Simulation summary

compound	case	theory	remark	result
splitting of chemisorbed CH3C(C)CH2 into adsorbed CH3C(C)CH and a hydrogen adatom on Si-terminated Mo5Si3(110)	-	harmonic transition-state theory on r2SCAN+rVV10//rev-vdW-DF2	the same calculation in rev-vdW-DF2 missed its lab check on barriers	log10(k1/s⁻¹), forward step, T = 200 °C 0.8; log10(k1/s⁻¹), forward step, T = 300 °C 3.1; log10(k1/s⁻¹), forward step, T = 400 °C 4.7; base-10 logarithm of the per-site reverse rate constant in s⁻¹ at 300 °C and unit coverages 2.3
surface reaction Hf(HCl)NCl3_ads → HfNCl3_ads + HCl_ads at the Hf/N-terminated (100) surface of HfN	-	harmonic transition-state theory on rev-vdW-DF2	this method missed its lab check on barriers; freeing the products takes more than this barrier; only an estimate, as no saddle converged; a reactant or product has no intact minimum	log10(k1/s⁻¹), forward step, T = 200 °C 9.3; log10(k1/s⁻¹), forward step, T = 300 °C 9.8; log10(k1/s⁻¹), forward step, T = 400 °C 10.2
surface reaction Ru(CH2CHCHCH2)(CO)3(ads) + O(ads) → Ru(CO)3(ads) + CH2CHCHCH2O(ads) on Ru(0001) bearing 10.1 preadsorbed O per nm²	1.59 nm² cell	harmonic transition-state theory on rev-vdW-DF2	this method missed its lab check on clean surfaces' barriers; a ligand is bound by another atom than usual; the barrier may be too low, as DFT didn't follow the whole path; a lower path may have been missed; only an estimate, as no saddle converged; may be too fast, as any rise to the separated fragments isn't counted	log10 of the forward rate coefficient in s⁻¹ per surface site at 200 °C, for unit coverages of the reactants -10.8; log10 of the forward rate coefficient in s⁻¹ per surface site at 300 °C, for unit coverages of the reactants -6.2; log10 of the forward rate coefficient in s⁻¹ per surface site at 400 °C, for unit coverages of the reactants -2.9
dissociation of adsorbed Rh(CH2CHCH2) into adsorbed Rh(CH2CHCH) and H on Rh(100)	-	harmonic transition-state theory on rev-vdW-DF2	this method missed its lab check on barriers	log10(k1/s⁻¹), forward step, T = 200 °C 10.1; log10(k1/s⁻¹), forward step, T = 300 °C 10.6; log10(k1/s⁻¹), forward step, T = 400 °C 10.9; base-10 logarithm of the per-site reverse rate constant in s⁻¹ at 300 °C and unit coverages 8.7
the reaction SiH4* → SiH3* + H* on Si-terminated NbSi2(10-12) precovered with 3.9 N(CH3)2 per nm²	1.53 nm² cell	harmonic transition-state theory on RPBE//rev-vdW-DF2	the layer rearranges into a higher form than its reference, and a lower one may exist; it may split as it lands; the reactant is unbound in this method, so this means little	log10(k1/s⁻¹), forward step, T = 200 °C 13.0; log10(k1/s⁻¹), forward step, T = 300 °C 13.1; log10(k1/s⁻¹), forward step, T = 400 °C 13.1
surface reaction Si(CH3)3(OC(CH3)(CHC(CH3)(O)))(ads) → Si(CH3)2(OC(CH3)(CHC(CH3)(O)))(ads) + CH3(ads) on Pt(111)	-	harmonic transition-state theory on RPBE//rev-vdW-DF2	the reactant is unbound in this method, so this means little	log10(k1/s⁻¹), forward step, T = 200 °C -4.8; log10(k1/s⁻¹), forward step, T = 300 °C -2.0; log10(k1/s⁻¹), forward step, T = 400 °C 0.0
reaction C2* → 2 C* on Mo/Si-terminated tetragonal MoSi2(110)	-	harmonic transition-state theory on RPBE//rev-vdW-DF2	a much lower path may exist	log10(k1/s⁻¹), forward step, T = 200 °C -10.5; log10(k1/s⁻¹), forward step, T = 300 °C -6.3; log10(k1/s⁻¹), forward step, T = 400 °C -3.4; base-10 logarithm of the per-site reverse rate constant in s⁻¹ at 300 °C and unit coverages -8.0
(CH3)3CNH2* → CH3C(CH2)(CH3)NH2* + H* on Ir(111) precovered with 2.9 CH2CHCH2/nm²	1.03 nm² cell	harmonic transition-state theory on RPBE//rev-vdW-DF2	may be too fast, as any rise to the separated fragments isn't counted; the reactant is unbound in this method, so this means little	log10(k1/s⁻¹), forward step, T = 200 °C 2.8; log10(k1/s⁻¹), forward step, T = 300 °C 4.5; log10(k1/s⁻¹), forward step, T = 400 °C 5.7
bond scission in Si2H6* yielding SiH3SiH2* + H* on Si-terminated HfSi(210) (axes chosen so that b < c < a)	-	harmonic transition-state theory on rev-vdW-DF2	this method missed its lab check on barriers; an adsorbate has partly split	log10(k1/s⁻¹), forward step, T = 200 °C 9.2; log10(k1/s⁻¹), forward step, T = 300 °C 9.9; log10(k1/s⁻¹), forward step, T = 400 °C 10.5; base-10 logarithm of the per-site reverse rate constant in s⁻¹ at 300 °C and unit coverages 7.8
Al(C2H5)3Cl(a) → Al(C2H5)2Cl(a) + C2H5(a) at the Al-terminated Ni2Al3(10-11) surface	-	harmonic transition-state theory on optB88-vdW//rev-vdW-DF2	the same calculation in rev-vdW-DF2 missed its lab check on barriers	log10(k1/s⁻¹), forward step, T = 200 °C 9.2; log10(k1/s⁻¹), forward step, T = 300 °C 9.8; log10(k1/s⁻¹), forward step, T = 400 °C 10.3; base-10 logarithm of the per-site reverse rate constant in s⁻¹ at 300 °C and unit coverages 2.4
reaction Al(N(CH3)2)2(Cp)* → Al(N(CH3)2)2* + (Cp)* on Al-terminated D023-ZrAl3(110)	-	harmonic transition-state theory on rev-vdW-DF2	this method missed its lab check on barriers	log10(k1/s⁻¹), forward step, T = 200 °C 7.5; log10(k1/s⁻¹), forward step, T = 300 °C 8.5; log10(k1/s⁻¹), forward step, T = 400 °C 9.1; base-10 logarithm of the per-site reverse rate constant in s⁻¹ at 300 °C and unit coverages 5.2; log10 of the fraction of gas-phase collisions with the surface that lead to reaction at 300 °C 0.0
reaction MoHCp(CO)3* + H* → MoCp(CO)3* + H2* on Mo(110) precovered with 11.4 H per nm²	1.75 nm² cell	harmonic transition-state theory on optB88-vdW//rev-vdW-DF2	the same calculation in rev-vdW-DF2 missed its lab check on clean surfaces' barriers; it may split as it lands; the barrier may be far too high, as the path may not begin at the reactant's lowest pose; only an estimate, as no saddle converged; may be too fast, as any rise to the separated fragments isn't counted	log10 of the forward rate coefficient in s⁻¹ per surface site at 200 °C, for unit coverages of the reactants 2.3; log10 of the forward rate coefficient in s⁻¹ per surface site at 300 °C, for unit coverages of the reactants 4.0; log10 of the forward rate coefficient in s⁻¹ per surface site at 400 °C, for unit coverages of the reactants 5.2
reaction Co(EtCp)2* → Co(cyclo[C(CHCH3)CHCHCHCH])(EtCp)* + H* on Si-terminated CoSi2(111) precovered with 4.0 CH3 per nm²	1.49 nm² cell	harmonic transition-state theory on RPBE//rev-vdW-DF2	includes a transfer of charge that depends on the cell, and is probably overstated; may be too fast, as any rise to the separated fragments isn't counted; the reactant is unbound in this method, so this means little	log10(k1/s⁻¹), forward step, T = 200 °C 2.2; log10(k1/s⁻¹), forward step, T = 300 °C 4.1; log10(k1/s⁻¹), forward step, T = 400 °C 5.4
the reaction Ru(acac)3* → Ru(CH3C(O)CC(CH3)O)(acac)2* + H* on Al-terminated RuAl(100) precovered with 11.2 H per nm²	1.61 nm² cell, acac: acetylacetonate	harmonic transition-state theory on RPBE//rev-vdW-DF2	the barrier may be far too high, as the path may not begin at the reactant's lowest pose; may be too fast, as any rise to the separated fragments isn't counted	log10(k1/s⁻¹), forward step, T = 200 °C -25.8; log10(k1/s⁻¹), forward step, T = 300 °C -19.4; log10(k1/s⁻¹), forward step, T = 400 °C -14.9
the reaction NiCp(NO)* → Ni(cyclo[CCHCHCHCH])(NO)* + H* on Ni-terminated δ-Ni2Si(100) (axes b < a < c) precovered with 22.9 Ni per nm²	1.05 nm² cell	harmonic transition-state theory on RPBE//rev-vdW-DF2	the program warned about an electronic state; may be too fast, as any rise to the separated fragments isn't counted	log10(k1/s⁻¹), forward step, T = 200 °C 2.9; log10(k1/s⁻¹), forward step, T = 300 °C 4.7; log10(k1/s⁻¹), forward step, T = 400 °C 6.0; log10 of the fraction of gas-phase collisions with the surface that lead to reaction at 300 °C 0.0
reaction TaCp(CO)3* → TaCp(CO)2* + CO* on N-terminated ε-TaN(10-11)	-	harmonic transition-state theory on RPBE//rev-vdW-DF2	the saddle has no imaginary mode on a rigid slab; an earlier saddle may be higher	log10(k1/s⁻¹), forward step, T = 200 °C 11.7; log10(k1/s⁻¹), forward step, T = 300 °C 11.9; log10(k1/s⁻¹), forward step, T = 400 °C 12.1